DFT results

| crystal | system | method | remark | QCC C_Q for Zn-67 [MHz] |
|---|---|---|---|---|
| a-InGaZnO (In:Ga:Zn = 1:3:6) | Zn atom (bonded to 5 O; to 4 O without the defect; 3.01 Å from the defect) at interstitial H (charge -1; as a hydroxyl; nearest metals Zn at 2.4 Å, Ga at 2.4 Å, Zn at 2.5 Å, Zn at 2.6 Å and Ga at 2.6 Å) | LAK on r2SCAN geometries | such values missed their lab check; a learned potential made the glass; metals trap two of the electrons, and in HSE06 such forms are almost never as stable as charge +1; includes a lasting rearrangement of the glass | -8.1 |
| a-GaZnO (Ga:Zn = 1:2) | Zn atom (bonded to 4 O; to 5 O without the defect; 4.00 Å from the defect) at an O vacancy (charge 0; the missing O was bonded to 4 Zn; nearest metals Zn at 1.5 Å, Zn at 1.6 Å, Zn at 1.9 Å, Zn at 2.2 Å and Zn at 3.1 Å) | HSE06 on r2SCAN geometries | such values missed their lab check; a learned potential made the glass | 39.0 |
| amorphous Ga-Zn oxide (Ga:Zn = 1:5) | Zn atom (bonded to 4 O; to 5 O without the defect; 2.64 Å from the defect) at interstitial H (charge -1; as H on metal; nearest metals Zn at 1.8 Å, Zn at 1.8 Å, Zn at 2.6 Å, Zn at 2.8 Å and Zn at 2.8 Å) | HSE06 on r2SCAN geometries | such values missed their lab check; a learned potential made the glass; usually not the lowest form at this charge; the sign means little, as η is near 1 | -28.7 |
| a-InZnO (In:Zn = 1:3) | Zn atom (bonded to 4 O; 3.77 Å from the defect) at an O vacancy (charge +2; the missing O was bonded to 1 In and 3 Zn; nearest metals Zn at 2.1 Å, Zn at 2.1 Å, In at 2.5 Å, Zn at 2.8 Å and In at 3.3 Å) | LAK on r2SCAN geometries | such values missed their lab check; a learned potential made the glass | -25.9 |